With HSE06 (relaxed in HSE06), we obtain for a substitutional fluorine impurity (F_O) in low-density (5.24 g cm⁻³) amorphous InGaZnO₄ (at an O position whose bonds measured 1.99 and 2.00 Å to Zn and 2.05 and 2.16 Å to In before the defect was created) (remark: a learned potential made the glass; not checked against measurements; one site in one model) a reaction energy of filling the O vacancy (negative if favourable) (from ½F2, charge 0 when empty and +1 when filled, Fermi level at the conduction band minimum) of -3.64 eV and a reaction energy of filling the O vacancy (negative if favourable) (from ½F2, charge +2 when empty and +1 when filled, Fermi level at the conduction band minimum) of -4.18 eV.
With transition-state theory on HSE06-D3(BJ)//r2SCAN+rVV10, we obtain for MoO2Cl2 adsorbed on a full inhibitor layer of butyltrihydroxysilane (bound by Si(nBu)(OH)3 + H* → SiC4H11O2* + H2O; 2.8 per nm²), less one molecule per cell, on a-SiO₂ slab with 4.1 surface OH per nm² (simulation cell cross-section 1.45 nm²) (remark: not checked against measurements; one patch of a glass that a learned potential made; the slab has a lower form; with estimated vibrations) a Arrhenius activation energy of molecular desorption (400 °C) of 1.05 eV, a log10 of the rate constant of molecular desorption in s⁻¹ (250 °C) of 8.3, a log10 of the rate constant of molecular desorption in s⁻¹ (400 °C) of 10.6 and a log10 of the rate constant of molecular desorption in s⁻¹ (550 °C) of 12.0.